Computed values

strontium cobaltate (SrCoO₃) (R3̄m, rhombohedral) by HSE06 → calculated electronic band gap 0.00 eV